| compound | case | method | remark | initial-state Zn 1s binding-energy shift (relative to its element's mean in the defect-free film) [eV] | initial-state Zn 1s binding-energy shift (relative to the same atom without the defect) [eV] |
|---|---|---|---|---|---|
| amorphous InGaZnO4 of low density (5.24 g/cm³) | Zn atom (bonded to 4 O; 3.02 Å from the defect) at an O vacancy holding two H (charge 0; as two H on metals; the missing O was bonded to 1 In, 1 Ga and 1 Zn; nearest metals Ga at 1.7 Å, Zn at 2.0 Å, In at 2.6 Å, Zn at 3.0 Å and In at 3.6 Å) | DFT-r2SCAN | not checked against measurements; a learned potential made the glass; includes a lasting rearrangement of the glass; with the core hole its sign may differ | 0.52 | 0.12 |
| a-In–Ga–Zn–O with cation ratio In:Ga:Zn = 4:2:3 | Zn atom (bonded to 4 O; 3.52 Å from the defect) at an O vacancy with one H 2.2 Å away (charge -1; as H on metal; the missing O was bonded to 2 In and 2 Ga; the metals nearest to the vacant site are In at 1.5 Å, Zn at 1.7 Å, In at 2.3 Å, Ga at 2.8 Å and Ga at 3.7 Å) | DFT-r2SCAN | not checked against measurements; a learned potential made the glass; metals trap two of the electrons, and in HSE06 such forms are almost never as stable as charge +1; without the cell's charged background, about 0.2 eV higher per unit of positive charge; with the core hole its sign may differ | 0.41 | 0.07 |
| gallium zinc oxide (amorphous, 1 Ga per 1 Zn) | Zn atom (bonded to 5 O; to 4 O without the defect; 2.47 Å from the defect) at an O vacancy (charge +2; the missing O was bonded to 1 Ga and 2 Zn; nearest metals Zn at 2.5 Å, Zn at 2.5 Å, Ga at 2.8 Å, Ga at 3.1 Å and Ga at 3.4 Å) | DFT-r2SCAN | not checked against measurements; a learned potential made the glass; includes a lasting rearrangement of the glass; without the cell's charged background, about 0.2 eV higher per unit of positive charge; with the core hole its sign may differ | 0.07 | 0.30 |
| indium zinc oxide (amorphous, 1 In per 3 Zn) | Zn atom (bonded to 3 O; 3.43 Å from the defect) at an O vacancy (charge 0; the missing O was bonded to 1 In and 3 Zn; nearest metals Zn at 1.8 Å, Zn at 1.9 Å, In at 2.2 Å, Zn at 2.8 Å and Zn at 3.4 Å) | DFT-r2SCAN | not checked against measurements; a learned potential made the glass; with the core hole its sign may differ | 0.99 | 0.05 |
| indium zinc oxide (amorphous, 2 In per 1 Zn) | Zn atom (bonded to 4 O; 2.75 Å from the defect) at interstitial H (charge +1; as a hydroxyl; nearest metals In at 2.6 Å, In at 2.6 Å, In at 2.7 Å, Zn at 2.8 Å and Zn at 2.9 Å) | DFT-r2SCAN | not checked against measurements; a learned potential made the glass; without the cell's charged background, about 0.2 eV higher per unit of positive charge; with the core hole its sign may differ | 0.04 | 0.06 |
| gallium zinc oxide (amorphous, 1 Ga per 5 Zn) | Zn atom (bonded to 3 O; 3.53 Å from the defect) at an O vacancy holding one H (charge +1; as H on metal; the missing O was bonded to 1 Ga and 3 Zn; nearest metals Ga at 1.8 Å, Zn at 2.0 Å, Zn at 2.5 Å, Zn at 2.7 Å and Ga at 3.2 Å) | DFT-r2SCAN | not checked against measurements; a learned potential made the glass; without the cell's charged background, about 0.2 eV higher per unit of positive charge; with the core hole its sign may differ | 0.72 | 0.07 |
| a-In–Ga–Zn–O with cation ratio In:Ga:Zn = 3:2:1 | Zn atom (bonded to 5 O; 2.90 Å from the defect) at an O vacancy holding one H (charge -1; as H on metal; the missing O was bonded to 2 In, 1 Ga and 1 Zn; nearest metals Ga at 1.6 Å, In at 2.1 Å, In at 2.2 Å, Zn at 2.9 Å and Zn at 3.0 Å) | DFT-r2SCAN | not checked against measurements; a learned potential made the glass; it may ionize in a larger cell; metals trap two of the electrons, and in HSE06 such forms are almost never as stable as charge +1; without the cell's charged background, about 0.2 eV higher per unit of positive charge; with the core hole its sign may differ | -0.19 | -0.20 |
| gallium zinc oxide (amorphous, 1 Ga per 2 Zn) | Zn atom (bonded to 4 O; 3.46 Å from the defect) at an O vacancy (charge +2; the missing O was bonded to 1 Ga and 2 Zn; nearest metals Zn at 1.8 Å, Ga at 1.9 Å, Zn at 2.2 Å, Ga at 3.1 Å and Zn at 3.4 Å) | DFT-r2SCAN | not checked against measurements; a learned potential made the glass; includes a lasting rearrangement of the glass; without the cell's charged background, about 0.2 eV higher per unit of positive charge; with the core hole its sign may differ | -0.17 | -0.15 |